DFT results

[PET-OMAD-S (machine-learned potential)] In4Ga2SbP5 (C2): longitudinal speed of sound in a polycrystal = 4.614 km/s, transverse speed of sound in a polycrystal = 2.502 km/s, elastic Debye temperature = 284.8 K
[DFT-PBEsol] ordered Ta0.625Nb0.375 (P4/mmm), (110) surface plane, 11.6 Å slab: density of states within about 0.2 eV of the Fermi level = 1.280 states/eV per atom
[r2SCAN+rVV10] BaCuAlSi2 (I-4m2), (100) surface plane, 4.3 Å slab: density of states within about 0.2 eV of the Fermi level = 0.479 states/eV per atom
[DFT-r2SCAN] B7P4AsSb2 (Cm), neutral Li interstitial, 42-atom cell, from the pure elements: formation energy = 1.45 eV